P3 Ru1 in #2 was studied in HSE, where its formation energy equals -0.7 eV atom⁻¹.

Mn2 Mo1 P12 in #15 was studied in r2SCAN+rVV10, where its calculated density equals 4.44 g cm⁻³, its formation energy ΔEcp relative to the most competing phases equals 4 meV per atom and its cohesive energy of the solid equals 4.08 eV atom⁻¹.

Within r²SCAN, O1 Zn1 Zr6 in #2 is found to have a bulk modulus K of 112 GPa.

La3AgSiS7 in P63 (start: HSE06) was studied in GW (G₀W₀@HSE06), where its theoretical VBM–CBM gap equals 3.1 eV.

Within HSE, Al1 Ba1 I1 O6 in #149 is found to have a cell volume per atom of 14 Å3/atom.

scheelite-type ZrGeO4 was studied in PBE0, where its net magnetization equals 0.0 μB per atom.

Within r²SCAN, the Co4 Ge1 Mn3 (105) surface in #139 is found to have a surface energy γ of 2.3 J/m^2.

the H1 Rb1 S1 (112) surface in #87 was studied in r2SCAN+rVV10, where its surface energy γ equals 0.3 J/m^2.

A N interstitial in C5 Hf5 Ti1 in #12 was studied in r²SCAN, where its binding energy of a single interstitial N atom equals 4.88 eV, its volume occupied by a single inserted N atom equals -0.8 Å3 and its ΔM_tot of the cell on adding one N atom equals 0.00 μ_B.

Within r²SCAN, the (11-20) surface of BaMg6Zn4 in P-6m2 is found to have a surface energy γ of 0.8 J/m^2.

ordered SrTe0.5S0.5 in #123 was studied in r2SCAN+rVV10, where its calculated density equals 4.29 g cm⁻³, its formation energy ΔEcp relative to the most competing phases equals 106 meV per atom and its cohesive energy of the solid equals 4.53 eV atom⁻¹.

Within r²SCAN, Mo1 Nb1 in #227 is found to have a cell volume per atom of 17 Å3/atom.